Simulation summary

r2SCAN+rVV10 shifted to the HSE06 gap run on orthorhombic Cs2MgSiS4 [Fddd] finished: real part of the refractive index for E ∥ a at 589 nm = 1.99, index of refraction along b at a wavelength of 589 nm = 1.95, real part of the refractive index for E ∥ c at 589 nm = 1.94
r2SCAN+rVV10 shifted to the HSE06 gap run on orthorhombic C6H4Cl2CoN2 [Pnma] finished: real part of the refractive index for E ∥ a at 589 nm = 1.75, index of refraction along b at a wavelength of 589 nm = 1.60, real part of the refractive index for E ∥ c at 589 nm = 1.90
r2SCAN+rVV10 shifted to the HSE06 gap run on orthorhombic Ba2MnNpS5 [Cmc2_1] finished: real part of the refractive index for E ∥ a at 589 nm = 2.55, index of refraction along b at a wavelength of 589 nm = 2.65, real part of the refractive index for E ∥ c at 589 nm = 2.42
r2SCAN+rVV10 shifted to the HSE06 gap run on monoclinic PdGa2Br8 [C2/m] finished: n (λ = 589 nm, E at 30° to c) = 1.93, index of refraction along b at a wavelength of 589 nm = 2.07, refractive index at 589 nm for light polarized at 34° to a = 2.25
r2SCAN+rVV10 shifted to the HSE06 gap run on monoclinic Na3LiPa2Se6 [C2/m] finished: refractive index n for 589 nm light polarised normal to (001) = 2.30, index of refraction along b at a wavelength of 589 nm = 2.46, real part of the refractive index for E ∥ a at 589 nm = 2.46
r2SCAN shifted to the HSE06 gap run on rhombohedral NaHfAsSe [R3m] finished: ordinary refractive index at 589 nm = 5.24, real part of the refractive index for E ∥ c at 589 nm = 3.51
r2SCAN shifted to the HSE06 gap run on rhombohedral Rb2ZrTe3O12 [R-3m] finished: ordinary refractive index at 589 nm = 1.84, real part of the refractive index for E ∥ c at 589 nm = 1.89
r2SCAN shifted to the HSE06 gap run on orthorhombic Rb2LiNd(BO3)2 [Pbcm] finished: real part of the refractive index for E ∥ a at 589 nm = 1.69, index of refraction along b at a wavelength of 589 nm = 1.67, real part of the refractive index for E ∥ c at 589 nm = 1.67